Simulation summary

Q: What does DFT-PBEsol give for AlLa (No. 221) (remark: without LO-TO splitting)?
A: The top optical phonon is 198 cm-1.

Task: estimate the TPSS result for MnCo2Ni (No. 51) (+2% uniaxial deformation along [010]).
Answer: calculated band gap 0.00 eV

Q: What does HSE06@PBE give for ordered In0.25Ga0.75Se (No. 8) (+1.6% equibiaxial strain in (100), other strain components zero)?
A: The calculated smallest direct gap is 1.090 eV.

Q: What does DFT-r2SCAN give for Rh2Ni3Al10 (No. 123) ((001) biaxial strain, ε = +1.5%)?
A: The density of states within about 0.4 eV of the Fermi level is 0.371 states/eV per atom.

Task: estimate the DFT-PBE result for ordered Hf0.5Zr0.5 (No. 187).
Answer: lattice constant a 3.218 Å, lattice constant c 5.124 Å, density 9.749 g/cm³, mean distance to the nearest neighbour 3.165 Å, shortest distance from Zr to its first shell of neighbours 3.165 Å and longest distance from Zr to its first shell of neighbours 3.218 Å

Task: estimate the PET-OMat-S (machine-learned potential) result for Pt4S3Se3Te2 (No. 6) (+0.8% uniaxial deformation along [010]) (remark: doubtful: it relaxed to a cell whose proportions differ from the given one's by over 8%).
Answer: energy relative to the unstrained cell 0.534 meV/atom and uniaxial stress, positive in tension 0.845 GPa

Q: What does PET-OMat-S (machine-learned potential) give for LaFeCrO4 (R3m)?
A: The elastic constant C44 is 57.76 GPa.

Task: estimate the rigid-ion Morse (force field) result for Ba2ZrSnO6 (No. 123) (remark: without LO-TO splitting).
Answer: top optical phonon 839 cm-1

Q: What does DFT-PBE give for TiNbSi2 (Pmmm)?
A: The lowest optical phonon at the zone centre (negative if imaginary) is -74.00 cm⁻¹.

Task: estimate the DFT (LDA) result for NbTiMoN3 (No. 38) (+1.6% equibiaxial strain in (001), other strain components zero).
Answer: density of states within about 0.2 eV of the Fermi level 0.119 states/eV per atom, energy relative to the unstrained cell 13.33 meV/atom and mean in-plane stress, positive in tension 13.52 GPa

Task: estimate the rSCAN result for Pd3Ni3GeSi2 (No. 174).
Answer: density of states within about 0.2 eV of the Fermi level 0.240 states/eV per atom

Task: estimate the DFT-r2SCAN result for rock-salt LaSb (No. 225) ((001) biaxial strain, ε = +1%).
Answer: lowest optical phonon at the zone centre (negative if imaginary) 108.2 cm⁻¹

Q: What does DFT-PBE give for Pb5Hf4ZrO15 (No. 35)?
A: The lattice constant a is 5.884 Å, the lattice constant b is 29.42 Å, the lattice constant c is 4.247 Å, the density is 9.404 g/cm³, the mean distance to the nearest neighbour is 2.154 Å and the shortest distance from Zr to its first shell of neighbours is 1.983 Å.

Task: estimate the DFT (LDA) result for Fe7O8 (No. 166) (-3% uniaxial deformation along [0001]).
Answer: density of states within about 0.4 eV of the Fermi level 0.930 states/eV per atom, spin polarisation near the Fermi level -5.50 % and largest spin moment on one atom 3.379 μB

Q: What does vdW-DF2 give for NiIn2SnO6 (No. 187)?
A: The density of states within about 0.2 eV of the Fermi level is 0.132 states/eV per atom.

Q: What does MACE-MPA-0 (machine-learned potential) give for CoNiCu (No. 5) ((010) biaxial strain, ε = -1.5%)?
A: The energy relative to the unstrained cell is 5.584 meV/atom and the mean in-plane stress, positive in tension is -5.383 GPa.